Computed values

crystal  symmetry  system  method  remark  surface energy per unit area [J m-2]  measured
YTiNbIr2  I-4m2  (100) surface, 8.6 Å film  PET-OMAD-S (machine-learned potential)  -  1.86  -
orthorhombic MoTi3C3  Cmcm  (001)-oriented surface, 4.3 Å film  BEEF-vdW  doubtful: it includes the strain energy of another functional's geometry  1.79  -
tetragonal CuRu2Sc3  P4/mmm  (110)-oriented surface, 9.1 Å film  PET-OMat-S (machine-learned potential)  -  1.58  -
monoclinic In6PSb5  C2  (100)-oriented surface, 6.8 Å film  DFT-HSE06  doubtful: it includes the strain energy of another functional's geometry  0.46  -
rhombohedral AlInAsSb  R3m  (11-20)-oriented surface, 10.8 Å film  DFT (LDA)  doubtful: it includes the strain energy of another functional's geometry  0.59  -
cubic GaPtBa  P2_13  (001)-oriented surface, 13.6 Å film  r²SCAN+rVV10+SOC  doubtful: it includes the strain energy of another functional's geometry  0.96  -
cubic Cu2ScMg  Fm-3m  (110)-oriented surface, 8.9 Å film  DFT-r2SCAN  -  1.32  -
CsO4Br  I41/amd  (001) surface, 14.8 Å film  HSE12s  doubtful: it includes the strain energy of another functional's geometry  0.08  -
trigonal BeHgMgS3  P3m1  (11-20)-oriented surface, 3.9 Å film  DFT-r2SCAN  -  0.24  -
orthorhombic In3Zr2Sc  Cmmm  (100)-oriented surface, 4.4 Å film  MS0  doubtful: it includes the strain energy of another functional's geometry  1.30  -
orthorhombic Co5Fe  Cmmm  (010)-oriented surface, 21.0 Å film  DFT-HSE06  doubtful: it includes the strain energy of another functional's geometry  1.88  -
orthorhombic Ga2Mg4Sr  Cmmm  (100)-oriented surface, 6.8 Å film  r²SCAN+SOC  doubtful: it includes the strain energy of another functional's geometry  0.94  -
tetragonal PtRh4Mg5  P4/mmm  (110)-oriented surface, 6.6 Å film  PET-MAD-S 1.6 (machine-learned potential)  -  1.75  -
ZnTe  F-43m  (110) surface, 4.3 Å film  PET-OMat-S (machine-learned potential)  -  0.18  surface energy = 0.56 J/m² ((110) face, fracture energy, fracture experiments)
monoclinic Cu4Ru2La3  C2/m  (001)-oriented surface, 8.0 Å film  DFT-HSE06  doubtful: it includes the strain energy of another functional's geometry  0.93  -
monoclinic Ga2Ni4Y2Sr  C2/m  (010)-oriented surface, 8.1 Å film  DFT-PBEsol  -  1.46  -